Calculated properties

compound, space group, case, functional, remark, result
Y2PdAg, P4/mmm, "(110) surface, 5.0 Å film", HSE06, doubtful: it includes the strain energy of another functional's geometry, surface formation energy 1.0 J/m^2
Al10Cu2Pt3, "I4/mmm, no. 139", "substitutional cobalt impurity at the copper site (Co_Cu), 1 in every 4 substituted", PBEsol, -, D(E) averaged from about 0.4 eV below to about 0.4 eV above EF 0.401 states/eV per atom
calcium strontium orthosilicate (SrCaSiO4), "P21/m, no. 11", "substitutional antimony impurity at the silicon site (Sb_Si), 1 in every 4 substituted", HSE06, -, cell length a 5.649 Å; b 5.792 Å; c-axis length 6.745 Å; mean dopant–neighbour distance over the 4 closest atoms 1.955 Å; change in average atomic volume 5.662 %
BeRb4P2, -, "(11-20) slab, roughly 9 angstroms thick, using the ordered phase's crystallographic axes, outermost beryllium atoms replaced by tin", r2SCAN, -, IP 2.7 eV
Mg2Ir2Li3Zn, C222, -, PBEsol, -, D(E) averaged from about 0.4 eV below to about 0.4 eV above EF 0.363 states/eV per atom
TaNbWAl9, Fmm2, "Si substituting for Al (next to 8 Al, 2 Nb, 1 Ta and 1 W), 1 in 27", r2SCAN, -, D(E) averaged from about 0.4 eV below to about 0.4 eV above EF 0.329 states/eV per atom
NiPd2VGe2, "P-4m2, no. 115", "neutral palladium-on-vanadium antisite (Pd_V), 24-atom simulation cell", HISS, -, D(E) averaged from about 0.4 eV below to about 0.4 eV above EF 0.215 states/eV per atom; spin polarization near EF -23.51 %; net spin magnetization integrated over the cell 11.08 Bohr magnetons; largest local magnetic moment (spin contribution) 2.340 Bohr magnetons
Cd2La2PSbO2, "P4mm, no. 99", "substitutional nitrogen impurity at the oxygen site (N_O), 1 in every 8 substituted", r2SCAN+D3(BJ)-ATM, -, substitution energy E_sub 4.3 eV
Ga2ZnPo3Te, "Cm, no. 8", -, r2SCAN, -, mixing enthalpy with respect to Fmm2 ZnGa2Po4 and Fmm2 ZnGa2Te4 0.641 meV/atom
Ra2FeTaO6, Fm-3m, "neutral O vacancy, 40-atom cell, from the pure elements", r2SCAN+rVV10, not the ground state, formation energy 4.5 eV
Sn3Pd4LaBa2, "P-4m2, no. 115", "neutral tin self-interstitial (Sn_i), 30-atom simulation cell", PBEsol, -, D(E) averaged from about 0.4 eV below to about 0.4 eV above EF 0.573 states/eV per atom
PtSnNbS6, "P3m1, no. 156", "neutral tin self-interstitial (Sn_i), 36-atom simulation cell", rVV10, -, D(E) averaged from about 0.4 eV below to about 0.4 eV above EF 0.287 states/eV per atom
Mo5Hf5Ge6, "P321, no. 150", "substitutional bismuth impurity at the germanium site (Bi_Ge) (next to 2 Ge, 5 Hf and 4 Mo), 1 in every 12 substituted", HSE06, doubtful: it includes the strain energy of another functional's geometry, substitution energy E_sub 2.5 eV
Al5W, "P6322, no. 182", "substitutional niobium impurity at the tungsten site (Nb_W), 1 in every 6 substituted", PBEsol, -, D(E) averaged from about 0.4 eV below to about 0.4 eV above EF 0.192 states/eV per atom
(11-20) Ta3TiC2Sn2 surface, "P3m1, no. 156", 4.8 Å thick, HSEsol+SOC, -, theoretical energy band gap 0.0 eV
NiHfGe, "Pnma, no. 62", -, HSE12s, -, theoretical energy band gap 0.0 eV
Mn2WReTa4, "Pmm2, no. 25", -, PBEsol, -, volume 15 A^3/atom
ordered Cd0.25Hg0.25Zn0.5Se, "Pm, no. 6", -, HSE06, -, theoretical energy band gap 1.3 eV
ordered Na0.25Li0.75BeSb, "I4mm, no. 107", -, r2SCAN, -, theoretical energy band gap 0.9 eV
(110) Co3MoTi4 surface, "P4/mmm, no. 123", 4.3 Å thick, r2SCAN+rVV10, -, theoretical energy band gap 0.0 eV
In4GaAs3Sb2, Cm, "(010) surface, 6.6 Å film", PBEsol+D3(BJ), -, theoretical energy band gap 0.3 eV
Zn5BeS3Se3, "Cm, no. 8", "neutral beryllium self-interstitial (Be_i), vs. pure elements, 36 atoms/cell", PBEsol, doubtful: it relaxed to a cell whose proportions differ from the given one's by over 8%, formation energy 3.0 eV
(11-20) InSbSnS surface, "R3m, no. 160", 7.1 Å thick, HISS+SOC, -, electron affinity χ 3.9 eV
Ni4ScAs2, "P42/mnm, no. 136", "neutral arsenic vacancy defect (Vac_As), 28-atom simulation cell", HSEsol, -, D(E) averaged from about 0.4 eV below to about 0.4 eV above EF 0.488 states/eV per atom
Cu2CdSiS2Te2, C2, "Se substituting for Te, 1 in 8", r2SCAN, -, theoretical largest energy gap near the Fermi level 0.952 eV; theoretical electronic gap between occupied and empty levels 0.952 eV
ordered inverse spinel zinc orthotitanate, -, "substitutional cobalt impurity at the zinc site (Co_Zn) (6-fold site), 1 in every 8 substituted", AK13, -, net spin magnetization integrated over the cell 3 Bohr magnetons; largest local magnetic moment (spin contribution) 2.676 Bohr magnetons
BaCs2I4, "C2/m, no. 12", -, PBEsol, -, bulk modulus B 10 GPa
ScPd9Ag2, P4/mmm, "neutral Ag-on-Pd antisite (site 1 of 4), 24-atom cell, from the pure elements", OFR2, doubtful: it includes the strain energy of another functional's geometry, formation energy 0.5 eV
(100) Pb2AgClBr4 surface, "C2/m, no. 12", 11.9 Å thick, MS1, -, theoretical energy band gap 2.3 eV
CrBaS2, "P4/nmm, no. 129", "substitutional lanthanum impurity at the barium site (La_Ba), 1 in every 8 substituted", mBEEF, -, theoretical largest energy gap near the Fermi level 0.462 eV; theoretical electronic gap between occupied and empty levels 0.000 eV
yttrium tetraboride (YB4), "P4/mbm, no. 127", "(101) surface plane, 6.9 Å thick", SevenNet-l3i5 (machine-learned potential), -, surface formation energy 2.0 J/m^2
Zr2In, C2/m, -, PBEsol, -, volume 22 A^3/atom